Computed values

Q: What does r²SCAN give for Ti6MoWGe4 (C2/m)?
A: The lowest optical phonon at the zone centre (negative if imaginary) is 100.1 cm⁻¹.

Q: What does vdW-DF-C09 give for Pb2CdSnTe4 (R3m) (remark: doubtful: it includes the strain energy of another functional's geometry)?
A: The formation energy is -0.34 eV/atom.

Q: What does r²SCAN give for MnMo2Al3 (#65) (remark: not the ground state)?
A: The formation energy is -0.15 eV/atom.

Q: What does rMS-RPBEl give for CuSn2 (#166) (lattice fixed to that of AuSn2) (remark: doubtful)?
A: The mean Fermi velocity is 9.283 10⁵ m/s.

Q: What does HSE06 give for Li2TlI3 (#115) (under 2 GPa pressure)?
A: The calculated smallest direct gap is 4.073 eV.

Q: What does r²SCAN give for BeSn2ZnTe4 (C2/m)?
A: The mean distance from the Be site to its 6 nearest neighbours is 2.785 Å.

Task: estimate the PET-OMAD-S+D3(BJ) (machine-learned potential) result for ordered Cd0.75Zn0.25Te (#6).
Answer: volume 31.4 Å³/atom

Q: What does PBEsol give for LaCuSn (#216)?
A: The Poisson's ratio (Hill average) is 0.286, the longitudinal speed of sound in a polycrystal is 4.105 km/s, the transverse speed of sound in a polycrystal is 2.246 km/s and the elastic Debye temperature is 256.9 K.

Q: What does rVV10 give for P2OS2 (#36)?
A: The formation energy is -0.55 eV/atom.

Task: estimate the r²SCAN+SOC result for SnGe4Si7 (#156).
Answer: formation energy 0.06 eV/atom

Q: What does PBEsol give for ordered Mg0.375Zn0.625S (#156)?
A: The formation energy is -1.04 eV/atom.

Q: What does rev-vdW-DF2 give for HfRuIrAl (#216)?
A: The shear modulus (Hill average) is 120.6 GPa, the Young's modulus (Hill average) is 306.1 GPa, the elastic constant C11 is 386.9 GPa, the elastic constant C12 is 137.7 GPa, the elastic constant C44 is 118.0 GPa and the Poisson's ratio (Hill average) is 0.269.

Q: What does r²SCAN+D3(BJ) give for antifluorite Li2Te (ε_biax = -1.5% in the (001) plane)?
A: The static dielectric constant is 7.5.

Task: estimate the r²SCAN+rVV10 result for ZrPtGe2 (P4/nmm).
Answer: calculated band gap 0.00 eV

Q: What does HSE06 give for Ag3AuTeSe (#146) (ε_biax = -0.8% in the (0001) plane)?
A: The volume is 24.1 Å³/atom.

Q: What does MACE-MPA-0+D3(BJ) (machine-learned potential) give for TiSi2C3 (#119)?
A: The elastic constant C44 is 102.8 GPa, the Poisson's ratio (Hill average) is 0.327, the longitudinal speed of sound in a polycrystal is 8.951 km/s, the transverse speed of sound in a polycrystal is 4.536 km/s and the elastic Debye temperature is 677.9 K.

Task: estimate the r²SCAN+rVV10 result for VHfS4 (#187).
Answer: density of states within about 0.2 eV of the Fermi level 0.119 states/eV per atom, spin polarisation near the Fermi level 63.87 % and largest spin moment on one atom 1.147 μB

Q: What does r²SCAN give for ordered PtSi0.75Ge0.25 (#6) (remark: without LO-TO splitting)?
A: The highest zone-center phonon is 402 cm-1.

Task: estimate the GW (G0W0 from r²SCAN) result for Li2PbGeSe4 (#121) (remark: doubtful: the result may have an error that comes from the set-up or the analysis).
Answer: calculated band gap 2.21 eV

Task: estimate the rVV10 result for ZrPtSSe3 (#156).
Answer: volume 23.5 Å³/atom

Task: estimate the rSCAN result for MgHf2O5 (#63).
Answer: calculated smallest direct gap 5.430 eV

Task: estimate the PBEsol result for NiInCu2 (#119) (lattice fixed to that of NiAgCu2) (remark: without LO-TO splitting).
Answer: highest zone-center phonon 261 cm-1

Task: estimate the HSE06 result for CoPt3 (#139).
Answer: calculated band gap 0.00 eV

Q: What does HSE06 give for IrInO4 (I41md)?
A: The formation energy is -0.91 eV/atom.